First-principles data

* electron-impact dissociative attachment of LuOCl gas forming LuO and Cl⁻: r2SCAN-D4//ωB97X-D3(BJ) (remark: not checked against measurements) thermodynamic threshold (T = 0 K) 0.93 eV
* surface formed by adsorbing HCl on bare GaN(10-10) at an areal density of 2.0 nm⁻², 0.99 nm² surface cell: r2SCAN+rVV10 (remark: from a provisional projection) avg. ICOHP (Ga–N back bonds, intact), before modification, surface Ga binding 1 added Cl -6.69 eV, back-bond strength as mean ICOHP after modification, intact Ga–N bonds of surface Ga bonded to 1 added Cl -5.56 eV
* pristine Ru(0001), reaction Ta(NtBu)(NMe2)3 → Ta(NtBu)(NMe2)2* + NMe2* (Ta(NtBu)(NMe2)3 = (tert-butylimido)tris(dimethylamido)tantalum) at a full inhibitor layer of aniline (bound by aniline → C6H6N* + ½ H2; 1.9 per nm²), less one molecule per cell,, 1.57 nm² supercell, gas pressure 10 Pa: transition-state theory on rev-vdW-DF2//r2SCAN+rVV10 (remark: not checked against measurements; with estimated vibrations) Arrhenius activation energy of the reaction from the adsorbed state at 250 °C 1.11 eV, log10 of the surface reaction rate constant relative to the adsorbed state, k in s⁻¹, T = 250 °C 2.4, log10 kr (reverse reaction, kr in s⁻¹) at 250 °C 8.7, lg(rf / s⁻¹) per site, reverse reaction excluded, T = 250 °C 2.4
* m-zirconia, C_{O}–C_{O} pair, most stable geometry for each charge state: hybrid DFT (HSE06) (remark: not checked against measurements) lowest principal elastic dipole moment at charge +2 and EF = Ev (positive sign: defect expands the lattice) 2.1 eV, intermediate principal value of the elastic dipole tensor (positive = expansive) for charge state +2, Fermi level at the VBM 4.3 eV, largest elastic dipole eigenvalue at charge +2, Fermi energy at the valence-band maximum (positive if the lattice expands) 9.7 eV
* β-silicon carbide, H_{i}–P_{Si} pair, most stable geometry for each charge state: hybrid DFT (HSE06) (remark: the pair may not be bound; not checked against measurements) ε(+2/0) − E_VBM at ΔV/V = -1.5% (hydrostatic) 1.345 eV, ε(+2/0) − E_VBM at ΔV/V = +1.5% (hydrostatic) 1.348 eV, thermodynamic transition level +2/0 above the valence band edge for -2% biaxial strain on (001), in the most stable defect orientation 1.282 eV, thermodynamic transition level +2/0 above the valence band edge for +2% biaxial strain on (001), in the most stable defect orientation 1.222 eV, Fermi level above EV at which the stable charge state changes between +2 and 0, for the lowest-energy defect orientation at -1% strain under uniaxial stress along [110] 1.288 eV, Fermi level above EV at which the stable charge state changes between +2 and 0, for the lowest-energy defect orientation at +1% strain under uniaxial stress along [110] 1.320 eV
* alpha-quartz GeO2 (P3121), interstitial Si: DFT (r2SCAN) (remark: this charge state isn't settled) silicon Bader net charge at a total defect charge of 0 3.03 e
* B2OsTa2 (P4/mnc), r2SCAN-relaxed structure: LAK + Boltzmann transport with a constant mean free path (remark: the same calculation in r2SCAN missed its lab check; the mean Hall coefficient's sign depends on the scattering that is assumed) weak-field ordinary Hall coefficient at 295 K with the magnetic field along the a axis 4.73 ×10⁻¹⁰ m³/C, weak-field ordinary Hall constant at 295 K for a c-axis field (positive if hole-like) -6.92 ×10⁻¹⁰ m³/C, direction-averaged ordinary low-field Hall coefficient RH at 295 K (negative for electrons) 0.849 ×10⁻¹⁰ m³/C
* wurtzite Zn0.67Mg0.33O doped with Ti (2.08% of cation sites), charge-compensated by cation vacancies (2.08% of cation sites), zero pressure, one Zn30Mg16TiO48 SQS, single-domain state: DFT (r2SCAN) (remark: not checked against measurements) elastic tensor component C11 195 GPa, elastic tensor component C12 114 GPa, elastic tensor component C13 97 GPa, elastic tensor component C33 168 GPa, elastic tensor component C44 42 GPa